Relaxed structures from a DFT study of these cases:
- an O vacancy with added OH near the interface of Si4O5N2 on Si(001)
- an O vacancy near the interface of Si4O5N2 on Si(001)

They can include metastable forms and reference structures, such as a clean host or a free molecule. Learned potentials proposed many of the starting structures, and made any amorphous part.

A periodic cell (H7N22O54Si154, charge +1), relaxed in r2SCAN:
237
Lattice="11.5491 0 0 0 11.5491 0 -0.5436 -0.5228 28.8671" pbc="T T T"
O 10.916 7.318 0.161
O 0.394 11.348 0.296
O 3.303 11.322 0.322
Si 10.3 11.421 0.489
Si 2.192 3.553 0.631
Si 9.298 3.851 0.59
O 5.145 6.024 0.594
Si 4.945 11.252 0.626
Si 4.567 7.534 0.658
Si 5.2 3.285 0.827
Si 9.473 7.454 1.005
Si 2.267 7.591 1.018
Si 1.844 11.35 1.116
Si 9.559 1.789 1.811
O 5.552 8.073 1.84
Si 5.466 5.237 2.039
Si 1.783 5.521 2.008
Si 9.547 9.587 1.958
Si 5.483 1.458 2.136
Si 1.832 1.829 2.222
Si 9.364 5.527 2.239
Si 5.531 9.665 2.287
Si 1.815 9.427 2.382
Si 7.581 1.723 3.261
Si 11.35 1.86 3.408
Si 7.378 5.614 3.424
Si 11.398 5.559 3.423
Si 7.613 9.658 3.389
Si 3.638 5.559 3.499
Si 11.332 9.461 3.513
Si 3.69 1.727 3.624
Si 3.686 9.57 3.742
Si 7.492 3.653 4.732
Si 7.49 7.618 4.706
Si 7.578 -0.061 4.819
Si 11.35 7.5 4.806
Si 11.358 11.453 4.785
Si 3.693 3.687 4.912
Si 11.374 3.704 4.856
Si 3.691 7.513 4.868
Si 3.638 11.455 5.053
Si 9.402 7.534 6.13
Si 9.47 -0.101 6.195
Si 1.741 3.685 6.233
Si 5.64 3.675 6.213
Si 9.409 3.703 6.16
Si 1.73 7.537 6.18
Si 5.632 7.56 6.182
Si 5.657 11.434 6.225
Si 1.663 -0.109 6.254
Si 5.644 5.631 7.548
Si 9.413 5.633 7.536
Si 1.704 9.477 7.529
Si 5.612 9.485 7.549
Si 9.44 9.478 7.505
Si 1.721 1.787 7.614
Si 5.628 1.777 7.601
Si 9.448 1.8 7.573
Si 1.74 5.632 7.571
Si 3.678 1.76 8.922
Si 3.693 5.638 8.909
Si 7.529 5.637 8.947
Si 11.349 5.637 8.918
Si 3.642 9.5 8.864
Si 7.535 9.489 8.905
Si 11.353 9.487 8.896
Si 7.537 1.773 8.96
Si 11.359 1.784 8.957
Si 3.656 7.601 10.246
Si -0.176 -0.161 10.303
Si 3.658 -0.166 10.277
Si 7.53 -0.164 10.314
Si -0.181 3.705 10.287
Si 3.682 3.688 10.26
Si 7.523 3.707 10.298
Si -0.178 7.59 10.265
Si 7.529 7.583 10.284
Si 5.57 -0.162 11.646
Si 1.762 3.66 11.626
Si 5.585 3.696 11.643
Si 9.451 3.662 11.636
Si 1.743 7.565 11.645
Si 9.466 7.615 11.631
Si 5.573 7.671 11.608
Si 1.761 -0.169 11.676
Si 9.461 -0.158 11.679
Si 9.488 5.64 12.87
Si 5.536 5.72 12.863
Si 5.572 1.749 13
Si 1.736 1.758 13.044
Si 9.439 1.759 13.044
Si 1.741 5.592 12.95
Si 1.803 9.463 13.069
Si 5.623 9.531 13.108
Si 9.454 9.493 13.082
Si 7.517 5.79 14.058
Si -0.191 5.444 14.291
Si 3.656 5.653 14.322
Si -0.194 1.693 14.424
Si 7.483 1.721 14.372
Si 3.676 1.776 14.396
Si -0.137 9.438 14.405
Si 3.709 9.484 14.513
Si 7.559 9.642 14.518
Si 7.332 3.855 15.273
Si -0.089 7.412 15.597
Si 7.559 7.571 15.6
Si 3.652 3.744 15.715
Si -0.193 -0.231 15.816
Si 3.71 -0.093 15.823
Si -0.291 3.579 15.829
Si 3.808 7.524 15.888
Si 7.618 -0.003 16.057
Si 1.815 6.597 16.629
Si 9.049 3.863 16.76
Si 5.633 4.427 16.797
Si 9.496 7.088 16.819
H 1.713 1.661 17.043
Si 1.726 4.177 17.011
Si 5.826 6.774 16.957
Si 1.726 0.158 17.055
Si 5.568 -0.026 17.289
N 9.265 5.437 17.417
Si 9.67 -0.041 17.479
O 8.291 2.766 17.782
O 5.331 10.101 18.14
O 6.031 3.944 18.345
N 5.641 1.337 18.427
O 10.237 1.144 18.497
O 2.004 3.701 18.546
O 6.269 6.94 18.522
N 9.808 7.625 18.455
O 9.469 10.226 18.456
Si 6.891 2.587 18.614
Si 9.687 5.985 18.967
Si 1.811 -0.044 19.405
O 11.102 5.367 19.443
O 3.28 8.72 19.395
Si 9.38 8.943 19.448
Si 4.385 9.932 19.471
N 3.543 -0.098 19.588
Si 4.53 1.311 19.797
Si 7.127 7.039 19.904
Si 10.839 1.378 20.011
N 1.021 1.514 19.951
Si 1.927 3.039 20.039
N 7.782 8.643 19.998
O 7.399 2.302 20.11
N 8.469 5.898 20.133
N 1.135 10.072 20.173
O 1.312 7.082 20.471
Si 2.046 8.585 20.494
N 3.482 2.519 20.575
O 5.369 9.648 20.724
O 7.517 -0.33 20.787
Si 0.433 5.693 20.776
O 10.311 9.09 20.813
O 10.5 0.065 20.875
O 10.134 2.569 20.864
H 6.125 6.817 20.946
O 1.339 4.309 20.958
Si 6.965 9.718 21.039
Si 7.043 1.163 21.236
Si -0.204 10.296 21.239
N 5.362 1.143 21.345
Si 9.012 5.638 21.745
N 10.756 5.881 22.011
O 2.597 8.863 21.967
H 2.89 0.518 22.086
Si 3.877 1.601 22.082
Si 9.262 2.669 22.26
O 8.627 4.154 22.259
O 8.015 1.632 22.439
O 8.092 6.702 22.547
O 7.245 9.254 22.578
H 2.885 8.269 22.673
O 0.335 10.527 22.755
Si 7.211 7.809 23.317
O 5.627 7.393 23.384
O 10.21 2.404 23.535
O 3.957 2.044 23.648
Si 10.97 6.177 23.708
H 1.216 4.695 23.768
O 10.81 7.762 24.051
Si 0.977 10.943 24.211
H 7.086 4.373 24.346
N 0.874 5.483 24.306
O 2.505 -0.052 24.36
O 9.652 5.551 24.44
O 3.238 8.044 24.368
Si 4.73 7.48 24.729
O 0.093 0.612 24.797
Si 3.579 1.041 24.919
N 7.834 7.753 24.913
Si 10.467 1.696 24.968
N 0.885 9.491 25.114
N 7.122 4.951 25.174
Si 8.393 6.09 25.316
Si 10.905 8.77 25.327
O 4.907 0.263 25.427
O 4.608 6.003 25.405
O 9.791 9.935 25.412
O 9.172 0.936 25.578
Si 2.192 8.512 25.56
N 5.383 8.609 25.836
O 10.888 2.863 25.989
Si 1.354 5.559 25.972
Si 7.066 8.832 26.039
N 7.268 10.552 26.02
O 3.031 1.959 26.131
Si 5.753 5.127 26.186
O 1.806 7.09 26.229
Si 8.894 11.028 26.229
O 2.484 4.478 26.391
O 2.97 9.396 26.648
Si 5.93 -0.084 26.656
O 10.878 7.933 26.705
N 5.109 3.66 26.8
N 8.881 6.163 26.939
Si 3.408 3.291 27.012
N 0.016 5.279 27.02
Si 4.457 9.102 27.183
O 6.492 1.289 27.308
Si -0.406 3.649 27.368
O 6.307 6.025 27.432
Si 10.466 6.534 27.425
O 7.465 8.381 27.553
O 9.231 11.026 27.821
Si 6.092 2.744 27.934
N 5.104 10.536 27.889
Si 7.638 6.795 27.951
O 0.737 2.83 28.158
O 4.363 7.884 28.221
O 9.935 3.658 28.41
O 7.461 3.432 28.454
H 1.21 7.327 28.531
N 3.197 2.987 28.727

A periodic cell (H7N22O54Si154, net moment 1 μB), relaxed in r2SCAN:
237
Lattice="11.5491 0 0 0 11.5491 0 -0.5436 -0.5228 28.8671" pbc="T T T"
O 10.909 7.295 0.165
O 0.4 11.348 0.29
O 3.307 11.323 0.316
Si 10.306 11.417 0.499
Si 9.299 3.844 0.579
O 5.153 6.021 0.588
Si 4.575 7.532 0.648
Si 4.949 11.251 0.626
Si 2.198 3.554 0.651
Si 5.202 3.282 0.83
Si 9.465 7.45 1.009
Si 2.275 7.585 1.014
Si 1.849 11.349 1.115
Si 9.562 1.786 1.811
O 5.561 8.072 1.827
Si 5.472 5.235 2.038
Si 1.791 5.521 2.019
Si 9.552 9.582 1.962
Si 5.489 1.454 2.135
Si 1.837 1.824 2.228
Si 9.373 5.517 2.233
Si 5.537 9.661 2.285
Si 1.819 9.421 2.375
Si 7.586 1.718 3.263
Si 11.355 1.856 3.411
Si 7.386 5.605 3.422
Si 11.402 5.558 3.427
Si 7.617 9.653 3.391
Si 3.647 5.558 3.503
Si 11.341 9.453 3.512
Si 3.697 1.723 3.627
Si 3.689 9.563 3.736
Si 7.494 3.647 4.736
Si 7.496 7.61 4.708
Si 7.584 -0.067 4.821
Si 11.354 7.497 4.813
Si 11.364 11.445 4.784
Si 3.697 3.684 4.914
Si 11.376 3.701 4.859
Si 3.696 7.511 4.873
Si 3.642 11.446 5.049
Si 9.406 7.531 6.137
Si 9.479 -0.108 6.194
Si 1.744 3.682 6.237
Si 5.642 3.671 6.217
Si 9.412 3.699 6.164
Si 1.734 7.534 6.188
Si 5.637 7.556 6.186
Si 5.656 11.426 6.222
Si 1.669 11.434 6.255
Si 9.416 5.628 7.541
Si 1.709 9.474 7.538
Si 9.443 9.477 7.51
Si 1.724 1.781 7.615
Si 5.624 1.766 7.594
Si 9.452 1.791 7.572
Si 1.744 5.628 7.578
Si 5.645 5.625 7.552
Si 5.614 9.482 7.551
Si 3.681 1.756 8.927
Si 7.534 1.758 8.946
Si 3.697 5.635 8.918
Si 11.352 5.633 8.925
Si 3.648 9.496 8.876
Si 7.535 9.489 8.909
Si 11.355 9.486 8.906
Si 11.363 1.782 8.96
Si 7.53 5.63 8.951
Si -0.179 -0.159 10.314
Si 3.659 -0.166 10.29
Si 7.52 -0.164 10.322
Si -0.176 3.7 10.296
Si 3.687 3.682 10.267
Si 7.516 3.682 10.278
Si -0.176 7.587 10.272
Si 3.659 7.596 10.259
Si 7.526 7.583 10.283
Si 9.432 3.648 11.615
Si 1.77 3.666 11.633
Si 5.599 3.697 11.638
Si 9.459 7.607 11.625
Si 5.581 7.66 11.616
Si 1.76 -0.165 11.688
Si 5.564 -0.16 11.67
Si 9.452 -0.154 11.685
Si 1.746 7.559 11.653
Si 9.469 5.617 12.842
Si 5.534 5.705 12.868
Si 5.561 1.764 13.018
Si 1.754 5.591 12.968
Si 1.741 1.765 13.057
Si 9.439 1.765 13.054
Si 1.802 9.463 13.073
Si 5.609 9.521 13.122
Si 9.443 9.491 13.076
Si 7.517 5.791 14.061
Si -0.217 5.423 14.243
Si 3.675 5.685 14.335
Si -0.19 1.716 14.442
Si 7.48 1.74 14.386
Si 3.67 1.821 14.431
Si -0.153 9.425 14.395
Si 3.698 9.467 14.535
Si 7.556 9.625 14.523
Si 7.324 3.873 15.299
Si -0.132 7.356 15.497
Si 7.516 7.561 15.625
Si -0.194 -0.234 15.807
Si 3.721 -0.087 15.812
Si -0.274 3.616 15.842
Si 3.617 3.8 15.754
Si 3.717 7.493 15.907
Si 7.623 -0.01 16.051
Si 9.063 3.87 16.756
Si 5.62 4.439 16.811
Si 1.68 6.78 16.843
Si 9.5 7.094 16.767
Si 1.734 0.166 17.032
Si 1.7 4.338 17.047
Si 5.763 6.785 16.962
H 1.704 1.663 17.084
Si 5.578 -0.034 17.283
N 9.298 5.451 17.427
Si 9.678 -0.042 17.474
O 8.311 2.777 17.802
O 5.352 10.098 18.16
H 0.057 7.858 18.306
O 1.097 7.926 18.259
N 5.656 1.328 18.433
O 6.036 3.944 18.363
N 9.964 7.642 18.442
O 10.239 1.111 18.539
O 6.264 6.942 18.529
O 9.505 10.219 18.466
Si 6.902 2.592 18.612
O 1.97 3.712 18.558
Si 9.747 5.988 18.956
Si 1.84 -0.049 19.37
O 3.341 8.656 19.415
Si 9.408 8.936 19.439
O 11.166 5.409 19.475
Si 4.407 9.912 19.482
N 3.559 -0.127 19.608
Si 1.766 8.409 19.743
Si 4.547 1.295 19.793
Si 7.143 7.025 19.884
Si 10.865 1.33 20.036
N 1.046 1.484 19.964
Si 1.936 3.03 20.03
N 7.813 8.631 19.974
O 7.402 2.298 20.116
N 8.52 5.925 20.117
N 1.182 10.008 20.12
N 3.494 2.502 20.567
O 1.365 7.092 20.672
O 5.386 9.613 20.736
O 7.528 -0.339 20.771
Si 0.462 5.67 20.844
O 10.371 9.037 20.795
O 10.582 0.01 20.923
O 10.154 2.517 20.889
O 1.355 4.282 20.999
H 6.172 6.8 20.953
Si 6.991 9.703 21.022
Si 7.048 1.153 21.229
Si -0.125 10.223 21.229
N 5.368 1.121 21.35
Si 9.024 5.636 21.738
N 10.76 5.86 22.039
H 2.898 0.51 22.09
Si 3.883 1.594 22.076
O 8.619 4.145 22.217
Si 9.254 2.661 22.258
O 8.016 1.613 22.44
O 8.1 6.687 22.549
O 7.288 9.242 22.558
O 0.509 10.405 22.712
Si 7.22 7.804 23.31
O 5.634 7.413 23.365
O 3.954 2.044 23.642
O 10.178 2.443 23.556
Si 10.966 6.161 23.733
H 1.198 4.663 23.782
O 10.817 7.747 24.077
Si 1.005 10.913 24.201
H 7.071 4.385 24.335
N 0.867 5.457 24.315
O 3.226 8.095 24.334
O 2.519 -0.059 24.377
O 9.641 5.538 24.45
O 0.066 0.584 24.671
Si 4.704 7.51 24.691
Si 3.589 1.048 24.922
N 7.836 7.755 24.908
Si 10.478 1.687 24.953
N 0.88 9.496 25.141
N 7.106 4.96 25.164
Si 8.383 6.09 25.319
O 4.92 0.276 25.422
O 4.596 6.027 25.377
Si 10.908 8.763 25.35
O 9.791 9.925 25.421
Si 2.2 8.511 25.546
O 9.199 0.931 25.595
N 5.379 8.621 25.816
O 10.971 2.819 25.98
Si 1.353 5.554 25.975
Si 7.06 8.836 26.029
N 7.273 10.557 26.016
O 3.033 1.963 26.131
Si 5.732 5.146 26.17
O 1.806 7.086 26.21
Si 8.899 11.022 26.24
O 2.482 4.477 26.401
Si 5.935 -0.078 26.658
O 10.876 7.925 26.726
O 2.967 9.388 26.652
N 5.102 3.674 26.794
N 8.871 6.162 26.94
Si 3.407 3.293 27.021
N 0.008 5.267 27.016
Si 4.459 9.103 27.174
O 6.495 1.301 27.301
Si -0.395 3.63 27.361
O 6.296 6.04 27.413
Si 10.458 6.519 27.431
O 7.459 8.385 27.544
O 9.23 11.015 27.829
Si 6.085 2.755 27.932
Si 7.627 6.8 27.95
N 5.106 10.539 27.881
O 0.735 2.834 28.184
O 4.374 7.882 28.211
O 9.904 3.614 28.349
O 7.445 3.449 28.466
H 1.211 7.309 28.527
N 3.196 2.985 28.731

A periodic cell (H7N22O54Si154, net moment 1 μB), relaxed in r2SCAN:
237
Lattice="11.5491 0 0 0 11.5491 0 -0.5436 -0.5228 28.8671" pbc="T T T"
O 10.917 7.314 0.154
O 0.395 11.343 0.289
O 3.304 11.317 0.316
Si 10.3 11.417 0.485
Si 2.192 3.549 0.627
Si 9.299 3.846 0.585
O 5.145 6.018 0.589
Si 4.946 11.249 0.623
Si 4.568 7.529 0.652
Si 5.197 3.28 0.822
Si 9.474 7.45 1.002
Si 2.269 7.583 1.014
Si 1.844 11.345 1.112
Si 9.562 1.784 1.808
O 5.559 8.07 1.828
Si 5.467 5.232 2.035
Si 1.786 5.514 2.008
Si 9.549 9.582 1.955
Si 5.484 1.454 2.131
Si 1.834 1.824 2.217
Si 9.368 5.522 2.234
Si 5.533 9.659 2.283
Si 1.816 9.42 2.375
Si 7.582 1.717 3.259
Si 11.354 1.854 3.405
Si 7.381 5.607 3.42
Si 11.4 5.553 3.422
Si 7.614 9.652 3.387
Si 3.64 5.552 3.498
Si 11.336 9.453 3.508
Si 3.692 1.72 3.621
Si 3.687 9.561 3.735
Si 7.495 3.646 4.731
Si 7.493 7.61 4.705
Si 7.581 -0.067 4.817
Si 11.353 7.494 4.804
Si 11.363 11.444 4.779
Si 3.696 3.68 4.911
Si 11.377 3.697 4.854
Si 3.694 7.506 4.866
Si 3.64 11.445 5.046
Si 9.406 7.527 6.13
Si 9.478 -0.11 6.188
Si 1.744 3.678 6.233
Si 5.642 3.667 6.213
Si 9.413 3.695 6.16
Si 1.732 7.53 6.18
Si 5.635 7.553 6.181
Si 5.655 11.426 6.22
Si 1.667 11.432 6.25
Si 5.648 5.623 7.549
Si 9.418 5.626 7.535
Si 1.708 9.47 7.53
Si 5.614 9.479 7.548
Si 9.446 9.473 7.503
Si 1.724 1.777 7.611
Si 5.627 1.764 7.598
Si 9.456 1.788 7.568
Si 1.744 5.625 7.572
Si 3.678 1.753 8.924
Si 7.543 1.753 8.947
Si 3.697 5.631 8.911
Si 7.534 5.626 8.946
Si 11.354 5.63 8.92
Si 3.646 9.493 8.868
Si 7.54 9.482 8.902
Si 11.358 9.48 8.899
Si 11.365 1.777 8.959
Si -0.174 -0.168 10.308
Si 3.659 -0.172 10.282
Si 7.531 -0.174 10.318
Si -0.173 3.698 10.291
Si 3.684 3.68 10.262
Si 7.531 3.68 10.275
Si -0.171 7.584 10.27
Si 3.661 7.594 10.251
Si 7.535 7.579 10.277
Si 1.768 3.667 11.637
Si 5.605 3.68 11.622
Si 9.446 3.652 11.623
Si 9.467 7.603 11.629
Si 5.585 7.655 11.604
Si 1.762 -0.175 11.685
Si 5.569 -0.174 11.655
Si 9.463 -0.169 11.685
Si 1.75 7.556 11.654
Si 5.552 5.69 12.839
Si 9.499 5.622 12.859
Si 5.569 1.746 13
Si 1.74 1.757 13.048
Si 9.444 1.757 13.043
Si 1.76 5.592 12.975
Si 1.803 9.457 13.079
Si 5.613 9.514 13.113
Si 9.459 9.48 13.088
Si 7.526 5.786 14.043
Si -0.197 5.469 14.288
Si 3.71 5.664 14.302
Si -0.19 1.707 14.431
Si 7.484 1.728 14.368
Si 3.676 1.792 14.409
Si -0.138 9.406 14.42
Si 3.706 9.451 14.532
Si 7.555 9.625 14.513
Si 7.334 3.862 15.274
Si -0.078 7.381 15.619
Si 7.536 7.557 15.601
Si 3.641 3.774 15.716
Si -0.191 -0.236 15.803
Si 3.71 -0.101 15.81
Si -0.272 3.606 15.827
Si 3.74 7.459 15.875
Si 7.617 -0.007 16.043
Si 9.063 3.871 16.744
Si 5.628 4.44 16.79
Si 9.495 7.106 16.797
Si 1.757 6.714 16.916
Si 5.779 6.792 16.945
Si 1.727 0.161 17.042
H 1.715 1.659 17.044
Si 1.727 4.289 17.015
Si 5.568 -0.023 17.278
N 9.264 5.445 17.406
Si 9.671 -0.039 17.466
O 8.299 2.771 17.773
O 5.34 10.112 18.148
O 6.037 3.953 18.342
N 5.645 1.344 18.417
N 9.795 7.633 18.449
O 10.236 1.144 18.492
O 2.002 3.689 18.524
O 6.257 6.955 18.512
O 9.462 10.237 18.457
Si 6.897 2.597 18.598
Si 9.68 5.994 18.95
Si 1.81 -0.039 19.389
O 11.088 5.373 19.448
O 3.287 8.729 19.405
Si 9.374 8.947 19.438
Si 4.387 9.943 19.471
N 3.542 -0.089 19.585
Si 4.531 1.321 19.781
N 1.021 1.517 19.947
Si 7.119 7.046 19.884
Si 10.841 1.382 20
Si 1.924 3.047 20.014
N 7.777 8.649 19.998
O 7.403 2.304 20.098
N 8.461 5.905 20.124
N 1.134 10.078 20.168
O 1.306 7.091 20.504
Si 2.043 8.592 20.487
N 3.48 2.526 20.565
O 5.366 9.661 20.732
O 7.519 -0.326 20.793
Si 0.43 5.697 20.768
O 10.304 9.098 20.808
O 10.5 0.075 20.877
O 10.135 2.573 20.858
O 1.338 4.315 20.946
H 6.128 6.824 20.939
Si 6.963 9.722 21.036
Si 7.042 1.17 21.224
Si -0.207 10.3 21.227
N 5.361 1.153 21.335
Si 9.008 5.639 21.728
N 10.751 5.879 22.008
O 2.592 8.879 21.967
H 2.889 0.522 22.079
Si 3.873 1.608 22.065
Si 9.26 2.671 22.247
O 8.627 4.157 22.255
O 8.01 1.639 22.432
O 8.094 6.693 22.554
H 2.886 8.262 22.648
O 7.244 9.253 22.578
O 0.328 10.522 22.75
Si 7.211 7.807 23.309
O 5.627 7.388 23.382
O 10.205 2.402 23.528
O 3.953 2.045 23.637
H 1.248 4.73 23.741
Si 10.965 6.175 23.699
O 10.802 7.76 24.045
Si 0.975 10.938 24.198
H 7.085 4.379 24.337
N 0.872 5.485 24.301
O 2.503 -0.055 24.355
O 9.658 5.548 24.449
O 3.237 8.038 24.368
Si 4.729 7.477 24.725
O 0.091 0.606 24.79
Si 3.578 1.042 24.905
N 7.831 7.752 24.909
Si 10.466 1.693 24.957
N 0.884 9.488 25.108
N 7.123 4.949 25.172
Si 8.393 6.09 25.31
Si 10.903 8.767 25.319
O 4.905 0.264 25.42
O 4.609 6.001 25.403
O 9.79 9.932 25.41
O 9.173 0.934 25.575
Si 2.189 8.509 25.555
N 5.382 8.608 25.832
O 10.894 2.856 25.982
Si 1.352 5.558 25.965
Si 7.064 8.83 26.033
N 7.268 10.55 26.016
O 3.032 1.958 26.122
Si 5.755 5.125 26.182
O 1.806 7.087 26.23
Si 8.894 11.026 26.225
O 2.483 4.476 26.386
Si 5.927 -0.086 26.649
O 2.968 9.394 26.643
O 10.877 7.93 26.698
N 5.108 3.658 26.796
N 8.878 6.162 26.936
Si 3.407 3.288 27.006
N 0.013 5.276 27.012
Si 4.455 9.1 27.178
O 6.49 1.287 27.302
Si -0.407 3.645 27.359
O 6.306 6.022 27.43
Si 10.464 6.531 27.418
O 7.461 8.38 27.549
O 9.23 11.023 27.817
Si 6.089 2.741 27.931
Si 7.637 6.794 27.948
N 5.103 10.534 27.882
O 0.733 2.83 28.156
O 4.36 7.879 28.213
O 9.927 3.651 28.393
O 7.457 3.427 28.455
H 1.212 7.313 28.526
N 3.195 2.982 28.72

A periodic cell (H7N22O54Si154, charge -1), relaxed in r2SCAN:
237
Lattice="11.5491 0 0 0 11.5491 0 -0.5436 -0.5228 28.8671" pbc="T T T"
O 10.904 7.306 0.163
O 0.394 11.337 0.287
O 3.306 11.314 0.32
Si 10.298 11.417 0.488
Si 2.195 3.547 0.625
Si 9.295 3.85 0.594
O 5.158 6.014 0.588
Si 4.576 7.524 0.647
Si 4.949 11.247 0.625
Si 5.206 3.282 0.818
Si 9.459 7.446 1.004
Si 2.276 7.57 1.01
Si 1.844 11.337 1.111
Si 9.563 1.781 1.81
O 5.566 8.064 1.824
Si 5.472 5.227 2.038
Si 1.788 5.505 2.009
Si 9.547 9.576 1.956
Si 5.491 1.452 2.125
Si 1.836 1.817 2.211
Si 9.358 5.519 2.244
Si 5.537 9.652 2.284
Si 1.819 9.407 2.368
Si 7.587 1.705 3.263
Si 11.359 1.841 3.405
Si 11.401 5.539 3.421
Si 7.378 5.595 3.434
Si 7.616 9.639 3.392
Si 3.644 5.537 3.5
Si 11.341 9.434 3.503
Si 3.696 1.709 3.616
Si 3.689 9.545 3.732
Si 7.5 3.63 4.74
Si 7.498 7.597 4.714
Si 7.588 -0.083 4.821
Si 11.361 7.477 4.805
Si 11.374 11.424 4.773
Si 3.704 3.663 4.913
Si 11.383 3.683 4.856
Si 3.7 7.491 4.869
Si 3.647 11.429 5.039
Si 9.417 7.503 6.133
Si 5.648 3.644 6.221
Si 1.751 3.658 6.235
Si 9.422 3.673 6.165
Si 1.74 7.509 6.184
Si 5.64 7.532 6.188
Si 1.676 11.409 6.247
Si 5.66 11.403 6.219
Si 9.492 11.414 6.184
Si 9.43 5.602 7.543
Si 1.721 9.449 7.532
Si 9.463 9.447 7.502
Si 5.636 1.735 7.599
Si 1.734 1.752 7.61
Si 9.472 1.757 7.565
Si 1.755 5.603 7.578
Si 5.657 5.599 7.556
Si 5.623 9.457 7.551
Si 3.688 1.722 8.926
Si 7.559 1.708 8.938
Si 3.707 5.605 8.921
Si 11.367 5.604 8.929
Si 7.556 9.449 8.896
Si 3.658 9.466 8.875
Si 11.373 9.453 8.904
Si 11.379 1.748 8.961
Si 7.546 5.594 8.954
Si 3.696 3.647 10.264
Si 7.549 3.629 10.262
Si -0.155 3.666 10.294
Si -0.152 7.558 10.28
Si 3.674 7.568 10.263
Si 7.55 7.553 10.282
Si 3.671 11.348 10.29
Si 7.551 11.332 10.316
Si -0.156 11.353 10.315
Si 1.784 3.637 11.645
Si 5.63 3.632 11.604
Si 9.457 3.609 11.613
Si 5.603 7.621 11.612
Si 9.483 7.572 11.633
Si 1.777 -0.208 11.698
Si 9.479 -0.21 11.691
Si 1.767 7.522 11.672
Si 5.591 11.332 11.653
Si 5.572 5.636 12.815
Si 9.516 5.579 12.842
Si 5.589 1.702 12.992
Si 9.464 1.717 13.043
Si 1.783 5.553 12.993
Si 1.759 1.724 13.061
Si 1.816 9.426 13.1
Si 9.488 9.444 13.108
Si 5.619 9.482 13.129
Si 7.542 5.757 14.02
Si -0.191 5.426 14.28
Si 3.751 5.611 14.297
Si -0.178 1.658 14.443
Si 3.71 1.737 14.41
Si 7.5 1.711 14.364
Si -0.114 9.338 14.461
Si 7.572 9.603 14.517
Si 3.715 9.399 14.559
Si 7.365 3.848 15.272
Si 0.007 7.285 15.633
Si 7.547 7.525 15.584
Si 3.692 3.711 15.703
Si -0.16 -0.281 15.832
Si 3.71 -0.143 15.838
Si -0.236 3.568 15.816
Si 3.714 7.378 15.86
Si 7.631 -0.013 16.046
Si 9.106 3.861 16.731
Si 5.661 4.429 16.781
Si 9.524 7.091 16.754
Si 1.779 4.263 16.95
Si 5.777 6.782 16.924
Si 1.807 6.617 17.005
Si 1.734 0.142 17.103
H 1.74 1.638 17.06
Si 5.58 -0.014 17.292
N 9.278 5.44 17.403
Si 9.689 -0.027 17.476
O 8.344 2.765 17.773
O 5.353 10.146 18.202
O 6.09 3.969 18.343
H -0.043 8.192 18.268
O 0.762 8.749 18.33
N 5.673 1.371 18.418
N 9.783 7.653 18.441
O 10.271 1.133 18.528
O 2.027 3.675 18.488
O 6.273 6.969 18.495
O 9.41 10.264 18.474
Si 6.939 2.608 18.59
Si 9.666 6.003 18.94
O 3.236 8.809 19.389
Si 9.351 8.975 19.444
Si 1.834 0.059 19.472
O 11.083 5.425 19.457
Si 4.357 9.991 19.495
N 3.568 -0.014 19.606
Si 1.63 8.633 19.697
Si 4.56 1.387 19.78
Si 7.105 7.051 19.878
Si 10.86 1.418 20.033
N 1.035 1.598 20.002
Si 1.949 3.127 20.002
N 7.768 8.656 20.027
O 7.442 2.307 20.094
N 8.458 5.922 20.124
N 1.251 10.218 20.379
O 1.248 7.237 20.545
N 3.502 2.593 20.571
O 7.497 -0.318 20.809
Si 0.436 5.785 20.756
O 10.356 9.149 20.767
O 5.326 9.663 20.762
O 10.139 2.618 20.868
O 1.382 4.425 20.917
H 6.113 6.823 20.93
O 10.527 0.133 20.954
Si 6.932 9.733 21.048
Si 7.055 1.193 21.226
N 5.377 1.215 21.344
Si -0.183 10.349 21.289
Si 9.014 5.667 21.727
N 10.755 5.919 22.011
H 2.899 0.581 22.079
Si 3.885 1.665 22.062
Si 9.264 2.701 22.254
O 8.632 4.187 22.268
O 8.022 1.66 22.437
O 8.094 6.72 22.551
O 7.227 9.276 22.593
O 0.288 10.504 22.841
Si 7.202 7.823 23.309
O 5.622 7.402 23.374
O 10.203 2.423 23.541
O 3.957 2.075 23.646
H 1.308 4.806 23.709
Si 10.969 6.196 23.703
O 10.819 7.779 24.073
H 7.071 4.414 24.314
N 0.861 5.485 24.311
O 3.215 8.105 24.345
Si 0.955 10.967 24.262
O 2.488 -0.026 24.361
O 9.656 5.572 24.45
Si 4.692 7.514 24.692
O 0.086 0.647 24.845
Si 3.574 1.065 24.903
N 7.828 7.768 24.908
Si 10.444 1.72 24.975
N 7.111 4.973 25.155
N 0.875 9.523 25.174
Si 8.387 6.109 25.306
Si 10.902 8.785 25.347
O 4.893 0.274 25.419
O 4.588 6.03 25.382
O 9.781 9.946 25.42
O 9.151 0.946 25.576
Si 2.192 8.53 25.556
N 5.372 8.621 25.821
O 10.843 2.885 26.006
Si 1.35 5.574 25.966
Si 7.052 8.84 26.029
N 7.258 10.56 26.017
O 3.028 1.977 26.124
Si 5.736 5.154 26.16
O 1.804 7.104 26.225
Si 8.881 11.038 26.23
O 2.481 4.496 26.398
Si 5.916 -0.077 26.647
O 10.862 7.948 26.726
O 2.966 9.401 26.663
N 5.104 3.681 26.787
N 8.869 6.17 26.934
Si 3.406 3.305 27.007
N 0.011 5.294 27.016
Si 4.457 9.103 27.177
O 6.477 1.301 27.29
Si -0.412 3.667 27.375
O 6.295 6.039 27.413
Si 10.454 6.539 27.425
O 7.451 8.389 27.546
O 9.223 11.036 27.821
Si 6.09 2.76 27.918
Si 7.626 6.803 27.943
N 5.104 10.538 27.883
O 0.74 2.842 28.146
O 4.37 7.881 28.214
O 7.471 3.428 28.436
O 9.945 3.681 28.436
H 1.214 7.295 28.523
N 3.2 2.986 28.72
